PBEsol run on TiRh2 (No. 65), (001) plane strained biaxially by +1% finished: D(E) averaged from about 0.2 eV below to about 0.2 eV above E_F = 0.696 states/eV per atom, strain-induced change in total energy = 2.997 meV per atom, direction-averaged in-plane stress σ_ip (positive for tension) = 3.259 GPa
WC run on V2CGe MAX phase, at p = 3 GPa finished: D(E) averaged from about 0.2 eV below to about 0.2 eV above E_F = 0.663 states/eV per atom
HSE06 run on La2PtAl3 (No. 166) finished: D(E) averaged from about 0.2 eV below to about 0.2 eV above E_F = 0.431 states/eV per atom
PBEsol run on SrCa2LaNi (No. 123), (100) plane strained biaxially by -2.25% finished: D(E) averaged from about 0.2 eV below to about 0.2 eV above E_F = 0.798 states/eV per atom, strain-induced change in total energy = 7.517 meV per atom, direction-averaged in-plane stress σ_ip (positive for tension) = -1.651 GPa
LDA run on Bi2Ga2AlSb5 (R3m), on the lattice of In2Ga2AlSb5 finished: D(E) averaged from about 0.2 eV below to about 0.2 eV above E_F = 0.404 states/eV per atom
PBEsol run on bcc rhodium finished: D(E) averaged from about 0.2 eV below to about 0.2 eV above E_F = 2.012 states/eV per atom, mean Fermi velocity ⟨v_F⟩ = 3.409 10⁵ m/s, spin polarisation of the electronic states near the Fermi level = -28.08 %, maximum local spin moment = 0.395 Bohr magnetons, E − E_fcc = 384.7 meV per atom
optB88-vdW run on Fe3PtMn2 (No. 65), same cell size and shape as Fe3PtPd2 finished: D(E) averaged from about 0.2 eV below to about 0.2 eV above E_F = 1.429 states/eV per atom, spin polarisation of the electronic states near the Fermi level = -10.64 %, maximum local spin moment = 3.035 Bohr magnetons
LDA run on SnAs (P63/mmc), on the lattice of AlAs finished: D(E) averaged from about 0.2 eV below to about 0.2 eV above E_F = 0.272 states/eV per atom, mean Fermi velocity ⟨v_F⟩ = 10.01 10⁵ m/s
optB88-vdW run on YIrP2 (No. 119) finished: D(E) averaged from about 0.2 eV below to about 0.2 eV above E_F = 0.485 states/eV per atom, mean Fermi velocity ⟨v_F⟩ = 4.304 10⁵ m/s
LDA run on Sr2MnO3 (Immm), -0.5% uniaxial strain along [010] finished: D(E) averaged from about 0.2 eV below to about 0.2 eV above E_F = 0.198 states/eV per atom, spin polarisation of the electronic states near the Fermi level = -26.51 %, maximum local spin moment = 3.057 Bohr magnetons
WC run on TiCo2Pt (No. 123) finished: D(E) averaged from about 0.2 eV below to about 0.2 eV above E_F = 0.894 states/eV per atom, mean Fermi velocity ⟨v_F⟩ = 2.400 10⁵ m/s, spin polarisation of the electronic states near the Fermi level = -72.41 %, maximum local spin moment = 1.103 Bohr magnetons
PBEsol run on Ca2Cu2In (No. 71) finished: D(E) averaged from about 0.2 eV below to about 0.2 eV above E_F = 0.454 states/eV per atom, orientationally averaged unscreened plasma frequency = 4.372 eV, directionally averaged resistivity–mean free path product = 16.98 10⁻¹⁶ Ω m²
vdW-DF-cx+U run on EuMn2As2 (P-3m1) (remark: not the ground state) finished: D(E) averaged from about 0.2 eV below to about 0.2 eV above E_F = 0.711 states/eV per atom, spin polarisation of the electronic states near the Fermi level = 9.29 %, maximum local spin moment = 6.673 Bohr magnetons
mBEEF run on BaSrAg4Ge2Si2 (Amm2), +4.5% biaxial strain in the (001) plane finished: D(E) averaged from about 0.2 eV below to about 0.2 eV above E_F = 0.357 states/eV per atom
PBEsol run on Sn9Si (R3m) finished: D(E) averaged from about 0.2 eV below to about 0.2 eV above E_F = 0.074 states/eV per atom
r2SCAN run on CaIrGa3 (I4mm), on the lattice of CaIrSn3 (remark: doubtful: a control may not isolate what it is meant to, or may not be quite as described) finished: D(E) averaged from about 0.2 eV below to about 0.2 eV above E_F = 0.470 states/eV per atom, orientationally averaged unscreened plasma frequency = 3.026 eV, Drude ħω_p (ab-plane component) = 2.591 eV, c-axis Drude plasma frequency = 3.747 eV, directionally averaged resistivity–mean free path product = 26.88 10⁻¹⁶ Ω m², resistivity–mean free path product in the basal plane = 36.00 10⁻¹⁶ Ω m²
HISS run on diiron silicide (No. 164), (0001) plane strained biaxially by +1% finished: D(E) averaged from about 0.2 eV below to about 0.2 eV above E_F = 0.202 states/eV per atom, spin polarisation of the electronic states near the Fermi level = -14.74 %, maximum local spin moment = 3.157 Bohr magnetons
PBEsol run on Ca2ZnNi2 (No. 71), (100) plane strained biaxially by +0.8% finished: D(E) averaged from about 0.2 eV below to about 0.2 eV above E_F = 0.516 states/eV per atom, strain-induced change in total energy = 0.653 meV per atom, direction-averaged in-plane stress σ_ip (positive for tension) = 0.685 GPa
PBEsol run on Fe3PbGe2 (P-6m2), on the lattice of Fe3Sn2Pb finished: D(E) averaged from about 0.2 eV below to about 0.2 eV above E_F = 0.713 states/eV per atom, spin polarisation of the electronic states near the Fermi level = -7.08 %, maximum local spin moment = 2.342 Bohr magnetons
HSE06 run on C16 Zr2Ni finished: D(E) averaged from about 0.2 eV below to about 0.2 eV above E_F = 0.641 states/eV per atom
r2SCAN+D3(BJ)-ATM run on AgAs3 (No. 166) finished: D(E) averaged from about 0.2 eV below to about 0.2 eV above E_F = 0.460 states/eV per atom, mean Fermi velocity ⟨v_F⟩ = 9.149 10⁵ m/s
mBEEF run on V2CPb (No. 194) finished: D(E) averaged from about 0.2 eV below to about 0.2 eV above E_F = 0.575 states/eV per atom
MS-PBEl run on TaMoCo4 (No. 216), same cell size and shape as HfMoCo4 finished: D(E) averaged from about 0.2 eV below to about 0.2 eV above E_F = 1.065 states/eV per atom, spin polarisation of the electronic states near the Fermi level = -9.67 %, maximum local spin moment = 1.432 Bohr magnetons
LDA run on Mg4Cu2In (No. 166) finished: D(E) averaged from about 0.2 eV below to about 0.2 eV above E_F = 0.344 states/eV per atom